DFT results

- amorphous Ta2O5 with 4.7 OH per nm², N atom (bonded to 2 H and C, and to Ta of the surface) of intact adsorbed aniline, coverage 0.79 per nm²: r²SCAN ΔSCF on r²SCAN+rVV10 geometries (remark: not checked against measurements; one small patch, and a learned potential made the glass; the surface is metastable, as it has a lower form) N 1s XPS chemical shift vs. N bonded to 2 H and C in gas-phase aniline (C6H5NH2) -0.44 eV, initial-state part of the N 1s shift (relative to N bonded to 2 H and C in gaseous aniline) 0.96 eV, final-state (screening) part of the N 1s shift (relative to N bonded to 2 H and C in gaseous aniline) -1.40 eV
- hydroxyl-free, siloxane-reconstructed α-quartz SiO2(0001) surface, N atom (in C2H6N; bonded to 2 C, and to Si of the surface) of the adsorbed product of the step SiMe3(NMe2) → SiMe3* + NMe2*, surface coverage 0.70 nm⁻²: PBEsol ΔSCF on r²SCAN+rVV10 geometries (remark: not checked against measurements; the product may have lower forms) binding-energy offset of the N 1s XPS peak from that of N bonded to 2 C and one Si in gas-phase N-(trimethylsilyl)dimethylamine 0.40 eV
- Si3N4 on the polar planes of GaN, N atom (bonded to 3 Ga at 1.87 to 1.88 Å; 3.6 Å from the defect's centre; 0.8 Å into the GaN from the interface at the N face (000-1) of GaN) at a Si dangling bond (backed by three N) (charge 0; spin moment 1 μB; 1.0 Å into the amorphous Si3N4 from the interface at the N face (000-1) of GaN) in a stack: r²SCAN ΔSCF on HSE06 geometries (remark: atoms' shifts narrowly missed their lab check; one small model of the interface; the mean of any spin-split line) N 1s XPS peak shift towards higher binding energy from the mean peak position inside defect-free GaN -0.85 eV
- Al2O3 on GaN(0001), N atom (bonded to 3 Ga at 1.84 Å; 2.1 Å from the defect's centre; 6.1 Å into the GaN from the interface at the N face (000-1) of GaN) at a Ga vacancy (charge -3; 6.1 Å into the GaN from the interface at the Ga face (0001) of GaN) in a stack: HSE06 ΔSCF (remark: atoms' shifts narrowly missed their lab check; one small model of the interface; the glass has partly ordered) N 1s core-level shift relative to the same atom in the defect-free structure -2.60 eV
- hydroxylated (111) surface of bixbyite-type Y2O3 with a bridging OH coverage of 3.1 nm⁻², N atom (in C6H18N3Ti; bonded to 2 C and Ti) of the adsorbed product of the step O-H* + Ti(NMe2)4 → O-Ti(NMe2)3* + HNMe2, surface coverage 0.52 nm⁻²: HSE06 ΔSCF on r²SCAN+rVV10 geometries (remark: not checked against measurements; the product may have lower forms) shift in nitrogen 1s binding energy from that of nitrogen bonded to 2 C and Ti in gaseous tetrakis(dimethylamino)titanium -0.46 eV
- Si3N4 on the polar planes of Al0.25Ga0.75N, N atom (bonded to 3 Si at 1.70 to 1.86 Å; 1.9 Å from the defect's centre; 3.6 Å into the amorphous Si3N4 from the interface at the N face (000-1) of Al0.25Ga0.75N) at a Si dangling bond (backed by three N) (charge -1; 5.2 Å into the amorphous Si3N4 from the interface at the N face (000-1) of Al0.25Ga0.75N) in a stack: PBEsol ΔSCF on HSE06 geometries (remark: atoms' shifts narrowly missed their lab check; one small model of the interface) N 1s core-level shift relative to the same atom in the defect-free structure -1.25 eV, contribution of initial-state effects to the nitrogen 1s XPS shift compared with the same atom without the defect -1.04 eV, ΔE_B^final(N 1s), screening term only, vs. the same atom without the defect -0.21 eV
- GaN, defect pair of silicon incorporated on the gallium sublattice and aluminum incorporated on the gallium sublattice, charge +1, atom: N with 1 Si at 1.79 Å, 1 Al at 1.95 Å and 2 Ga at 2.02 Å, 1.8 Å from the defect: r²SCAN ΔSCF (remark: such values missed their lab check) ΔE_B(N 1s) relative to the perfect crystal 0.85 eV, N 1s BE shift due to initial-state effects, relative to the perfect lattice 0.62 eV, final-state term of the N 1s CLS (referenced to the defect-free bulk) 0.23 eV
- pristine Mo(110), N atom (bonded to C and W, and to Mo of the surface; one of 2 alike) of intact adsorbed W(NtBu)2(NMe2)2, surface coverage 0.65 nm⁻²: r²SCAN ΔSCF on r²SCAN+rVV10 geometries (remark: not checked against measurements; partly dissociated, with a bond stretched by over 18%; at best metastable, as a reacted form is lower) core-level N 1s binding-energy shift (relative to N bonded to C and W in gaseous W(NtBu)2(NMe2)2, after adding the adsorbate-free surface's work function) -0.53 eV, initial-state part of the N 1s shift (relative to N bonded to C and W in gaseous W(NtBu)2(NMe2)2, after adding the adsorbate-free surface's work function) 1.79 eV, final-state (screening) part of the N 1s shift (relative to N bonded to C and W in gaseous W(NtBu)2(NMe2)2, after adding the adsorbate-free surface's work function) -2.32 eV
- bare Ge(100) p(2×2) surface with tilted dimers, N atom (in C6H18N3Sn; bonded to 2 C and Sn, and to Ge of the surface; one of 2 alike) of the adsorbed product of the step Sn(NMe2)4 → Sn(NMe2)3* + NMe2*, surface coverage 0.78 nm⁻²: PBEsol ΔSCF on r²SCAN+rVV10 geometries (remark: not checked against measurements; the product may have lower forms) N 1s XPS peak shift in binding energy, referenced to the N site bonded to 2 C and Sn in the gas-phase TDMASn precursor 0.50 eV
- bare Si(100), with buckled dimers (p(2×2)), N atom (bonded to H, C and Si) of intact adsorbed SiH2(NHtBu)2, coverage 0.42 per nm²: r²SCAN ΔSCF on r²SCAN+rVV10 geometries (remark: not checked against measurements; at best metastable, as a reacted form is lower) core-level N 1s binding-energy shift (relative to N bonded to H, C and Si in gaseous SiH2(NHtBu)2) -0.16 eV, initial-state part of the N 1s shift (relative to N bonded to H, C and Si in gaseous SiH2(NHtBu)2) 1.57 eV, final-state (screening) part of the N 1s shift (relative to N bonded to H, C and Si in gaseous SiH2(NHtBu)2) -1.73 eV
- hydroxylated monoclinic HfO2(-111), with 2.3 terminal OH and 2.3 bridging OH per nm², N atom (in C12H30N4W; bonded to 2 C and W, and to Hf of the surface; N-C 1.47 Å, N-W 2.14 Å, N-surface Hf 2.43 Å) of reacted W(NtBu)2(NMe2)2 (turned into C12H31N4OW (with OH from the slab, on Hf and O)), coverage 0.57 per nm²: HSE06 ΔSCF on r²SCAN+rVV10 geometries (remark: not checked against measurements; other products may be lower) N 1s CLS vs. N bonded to 2 C and W in the free W(NtBu)2(NMe2)2 molecule 0.08 eV
- hydroxylated anatase TiO2(001) at a terminal OH coverage of 4.7 nm⁻², N atom (in C8H26N4Zr; bonded to H, 2 C and Zr; donating an H bond to O; one of 2 alike) of reacted Zr(NMe2)4 (turned into C8H26N4Zr (with H2 from the slab, on O)), surface coverage 0.78 nm⁻²: PBEsol ΔSCF on r²SCAN+rVV10 geometries (remark: not checked against measurements; the real surface's full reconstruction is left out; other products may be lower) ΔE_b(N 1s) vs. gas-phase Zr[N(CH3)2]4 (N bonded to 2 C and Zr) 2.00 eV
- MgO, defect pair of nitrogen incorporated on the oxygen sublattice and gallium incorporated on the magnesium sublattice, charge 0, atom: N with 1 Ga at 1.92 Å and 5 Mg at 2.09 to 2.13 Å, part of the defect: r²SCAN ΔSCF (remark: such values missed their lab check) N 1s BE shift referenced to the nitrogen-on-oxygen defect with charge -1 1.38 eV, initial-state N 1s binding-energy shift with respect to the N_O defect with charge -1 1.52 eV, N 1s XPS shift due to final-state effects (referenced to nitrogen substituting for oxygen in the -1 charge state) -0.14 eV
- AlN(10-10) fully covered with Al-NH2 and N-H groups (one NH2 per top Al, one H per top N), N atom (in CH6AlN2; bonded to H, N and Al; accepting 2 H bonds from N, donating an H bond to N) of the adsorbed product of the step N-AlMe2* + N2H4 → N-AlMe(NHNH2)* + CH4 (earlier: AlMe3 monomer binds at N-H and loses Me as CH4), surface coverage 1.08 nm⁻²: PBEsol ΔSCF on r²SCAN+rVV10 geometries (remark: not checked against measurements; the product may have lower forms) N 1s core-electron binding energy shift (ΔCEBE) relative to N bound to 2 H and N in an isolated N2H4 molecule -3.61 eV
- clean (010) surface of β-Ga2O3, N atom (bonded to 2 C and Hf, and to Ga of the surface; N-C 1.47 to 1.48 Å, N-Hf 2.51 Å, N-surface Ga 1.94 Å; one of 2 alike) of intact adsorbed HfCp(NMe2)3, surface coverage 0.73 nm⁻²: PBEsol ΔSCF on r²SCAN+rVV10 geometries (remark: not checked against measurements; the surface is metastable, as it has a lower form; partly dissociated, with a bond stretched by over 18%; a bond of the surface opens) core-level shift of N 1s, referenced to N bonded to 2 C and Hf in isolated HfCp(NMe2)3, mean of 3 such atoms 1.49 eV
- SiO2 on the polar planes of Al0.25Ga0.75N, N atom (bonded to 1 Al at 1.80 Å and 3 Ga at 1.90 to 1.96 Å; 1.9 Å from the defect's centre; 1.6 Å into the Al0.25Ga0.75N from the interface at the metal face (0001) of Al0.25Ga0.75N) at a Ga dangling bond (backed by three N) (charge +1; 0.7 Å into the Al0.25Ga0.75N from the interface at the metal face (0001) of Al0.25Ga0.75N) in a stack: HSE06 ΔSCF (remark: atoms' shifts narrowly missed their lab check; one small model of the interface) N 1s XPS peak shift towards higher binding energy from the mean peak position inside defect-free Al0.25Ga0.75N 0.35 eV